With DFT-PBEsol, we obtain for V4AgS8 (space group I-4m2, #119) a formation enthalpy of -0.83 eV per atom.
Calculations on ordered Sr0.5Ca0.5Mg2Al2N4 (space group P1, #1) with DFT-HSE06 yield a formation enthalpy of -1.16 eV per atom.